Computed values

r2SCAN gives Nb migration by the interstitial mechanism in HfB2 [P6/mmm] (remark: not checked against measurements; may not be converged with the cell's size) a dissolution energy of Nb at the rate-limiting saddle point (reference: bulk niobium) of 16.25 eV. r2SCAN + Landauer transport predicts that the fcc Rh Σ9 (114)[11̄0] symmetrical tilt grain boundary containing Mn (Rh-site substitution, solute areal density 0.82 nm⁻²) (remark: this method missed its lab check on pure metals' clean boundaries; what a magnetic solute adds depends strongly on the functional; may not be converged) has a spin-up channel area-specific resistance of 0.899 fΩ m² and a specific resistance, ↓ spin channel only of 0.907 fΩ m². r2SCAN ΔSCF on HSE06 geometries predicts that an O atom (bonded to 3 Si at 1.82 to 1.90 Å; 2.6 Å from the defect's centre; 0.4 Å into the 4H-SiC from the interface at the C face (000-1) of 4H-SiC) at a Si vacancy (charge +2; 1.4 Å into the 4H-SiC from the interface at the C face (000-1) of 4H-SiC) in a stack of SiO₂/4H-SiC (polar faces) (remark: atoms' shifts narrowly missed their lab check; one small model of the interface; atoms move off their sites; includes this model's interface dipole) has an O 1s binding energy shift relative to the average inside the defect-free amorphous SiO₂ of 2.00 eV. r2SCAN+rVV10 predicts that the reaction O-H* + O-SiH2Me* → (O)2SiHMe* + H2 (later ligand exchange; following O-H* + SiH3Me → O-SiH2Me* + H2; the grafted Si is bonded to one O of the surface) on amorphous SiO₂ surface with an OH density of 4.1 nm⁻² (surface supercell of 1.45 nm²) (remark: not checked against measurements; one patch of a glass that a learned potential made) has an E_rxn to fully separated products of -0.73 eV, a ΔE_rxn (adsorbed products, before desorption) of -0.78 eV and a desorption energy of the gaseous product of 0.06 eV. r2SCAN on PBEsol geometries predicts that tungsten atoms randomly occupying iridium lattice sites in cubic Ir [Fm3̄m] (concentration of 5.8 per 100 host sites) has a Fermi-level DOS per atom of 0.81 states/(eV atom). HSE06 gives a Be–Mg defect pair (Be_Si–Mg_Si) in 4H-SiC (4H polytype, charge -1, spin 1/2, on the hexagonal site of Si and the hexagonal site of Si, about C1 symmetry, nucleus: Be with 3 C at 1.78 to 1.82 Å, part of the defect, 3.61 Å from the atom with the most spin) (remark: may be spin-contaminated) a smallest-magnitude principal ⁹Be hyperfine value of -0.88 MHz, a middle in absolute value of the three ⁹Be principal hyperfine couplings of 1.13 MHz and a principal ⁹Be hyperfine coupling largest in magnitude of -2.07 MHz. r2SCAN+rVV10 gives Hf₀.₅Zr₀.₅O₂:Ce (Pca2₁, Ce on 12.5% of cation sites) ((001) film with εxx = εyy = +2% in the film plane, one Hf₁₄Zr₁₄Ce₄O₆₄ SQS supercell, homogeneous reversal, former spacer layers carrying the polarization afterwards and former polar layers acting as spacers) (remark: not checked against measurements) an end-point energy difference of the switching path (final minus initial) at fixed dopant arrangement of 3.9 meV per formula unit and a Ps along c (ΔP/2) of 41.0 μC/cm2. LAK on r2SCAN geometries gives an O atom (of a hydroxyl; neighbours Zn at 1.96 Å (which has 4 O), In at 2.18 Å (6 O); H at 0.979 Å; 0.98 Å from the defect) at interstitial H (charge +1; as a hydroxyl; nearest metals Zn at 2.4 Å, Zn at 2.5 Å, In at 2.6 Å, Zn at 2.6 Å and Zn at 3.0 Å) in amorphous In-Zn mixed oxide with a molar In-to-Zn ratio of 2:1 (remark: such values missed their lab check; a learned potential made the glass) an oxygen-17 quadrupolar coupling C_Q of -5.82 MHz and an electric field gradient asymmetry parameter of 0.58. r2SCAN+rVV10//rev-vdW-DF2 predicts that SiH3N(CH3)2 adsorbed on Si-terminated PtSi(011) (axes b < a < c) precovered with 3.8 CH2CHCH2 per nm² (1.58 nm² cell) (remark: the same calculation in rev-vdW-DF2 missed its lab check on clean surfaces; it binds differently on the clean surface) has a ΔΔE_ads vs. clean surface (positive = weaker binding) of 1.17 eV. r2SCAN on HSE06 geometries gives a S–W defect pair (S_O–W_Hf) in monoclinic HfO₂ [P2₁/c] (charge 0, spin 1, on the O site with 3 Hf at a mean 2.08 Å, about C1 symmetry, nucleus: S with 1 W at 2.28 Å and 2 Hf at 2.39 to 2.53 Å, part of the defect, 2.28 Å from the atom with the most spin) a CQ(³³S) of 7.95 MHz and a Voronoi spin population of the atom of 0.063 electrons. BEEF-vdW on rev-vdW-DF2 geometries predicts that an ordered monolayer of the alcohol C12H26O (R-OH → RO* + H*, R = dodecyl, H* on a surface anion) on unpassivated (110) face of rutile-structured TiO₂ (remark: not checked against measurements; sensitive to the slab's thickness; a small difference, which magnifies errors; at one density or more, protons moved, so the layer isn't quite the equation's product) has an energy change per molecule added on taking the packing density from 2.61 to 3.49 per nm² (negative if energy is released) of -1.6 eV. r2SCAN+rVV10 on rescaled rev-vdW-DF2 geometries gives outward diffusion of C at the Si/Ti-terminated TiSi(210) surface (axes b < c < a, 1.0 C atoms/nm², from its most stable site up to 2.15 Å deep to that on the surface) (remark: not checked against measurements; a host atom moved far off its site) an overall classical barrier height (ZPE excluded) of 0.88 eV. ωB97M-V//ωB97X-D3(BJ) gives the gas-phase dissociation YCl2(NiPr2)⁻ (rearranged) → YCl2 + NiPr2⁻ (remark: not checked against measurements) a 0 K dissociation energy of 4.02 eV. r2SCAN+rVV10 gives GaN(101̄0) with one OH on each top Ga and one H on each top N, with adsorbed O₃ (undissociated, 1.01 molecules/nm²) (remark: not checked against measurements) an E_slab+ads − E_slab − E_ads,free of -0.49 eV. HSE06 gives V_O with added S near the a-SiO₂/a-InGaZnO₄ interface (at a depth of 3.3 Å in amorphous InGaZnO₄ from interface 1) (remark: one site in one model) a total spin magnetic moment (q = 0) of 0.00 μB, a shortest interatomic distance from the S atom to a bonded neighbour, Ga, charge state 0 of 2.230 Å and an IAO charge of the S atom, charge state 0 of -0.60 e. r2SCAN gives bulk AlP (F-43m) in which 3.12% of the phosphorus sites are occupied by tellurium (impurity density 7.6×10²⁰ cm⁻³) (neutral dopants in a periodic supercell, undoped r2SCAN lattice parameters, without SOC) (remark: not checked against measurements) a v_doped/v_undoped (band velocity at the Fermi surface, supercell folding corrected) of 1.02, a spectral weight of the band crossing EF after unfolding of 90 %, a Te contribution to the band at the Fermi level of 2.9 % and a fraction of the band on the replaced host atom prior to doping, at the Fermi surface of 1.5 %.